DFT results

hcp Ru(11-22) with a flat, clean surface, minimal surface repeat unit | PBEsol + Boltzmann transport (remark: the same calculation in r2SCAN missed its lab check) | diffuseness 1 - p of electron scattering (share of drift momentum lost, 0 if specular) 0.761 | added resistivity times thickness per surface of a thick film (averaged over current directions) 7.47 μΩ cm nm | added resistivity times thickness per surface of a thick film (current along [1-100]) 8.13 μΩ cm nm | added resistivity times thickness per surface of a thick film (current along [11-2-3]) 6.81 μΩ cm nm | diffuseness 1 - p of electron scattering (share of drift momentum lost, 0 if specular) (before relaxation) 0.744 | added resistivity times thickness per surface of a thick film (if it were fully diffuse) 9.82 μΩ cm nm
a vacancy of Mo beside O on S's site in free-standing monolayer 2H-MoS2 | r2SCAN+rVV10 (remark: not checked against measurements) | formation energy when neutral (from O2 gas, bcc Mo and α-S) 5.80 eV
the gas-phase reaction Mo(O)HBr3 → MoOBr2 + HBr | transition-state theory on CCSD(T)//ωB97M-V (remark: not checked against measurements; the products need a change of spin) | log10 of the high-pressure rate constant in s⁻¹ (200 °C) 4.2 | log10 of the high-pressure rate constant in s⁻¹ (300 °C) 5.9 | log10 of the high-pressure rate constant in s⁻¹ (400 °C) 7.1
bilayer of α-In2Se3 (fourfold side up) on α-In2Se3 (fourfold side down) in AbBcA CaBbC stacking, anion positions in capital letters, lowest atomic plane first | HSE06 on r2SCAN+rVV10 geometries (remark: not checked against measurements) | valence band maximum relative to the vacuum above (at 0.30 of the way from Γ to M) -5.504 eV | share of the valence band maximum on layer 1 from the bottom 50 % | share of the valence band maximum on layer 2 from the bottom 50 % | conduction band minimum relative to the vacuum above (at Γ) -4.135 eV | share of the conduction band minimum on layer 1 from the bottom 50 % | share of the conduction band minimum on layer 2 from the bottom 50 %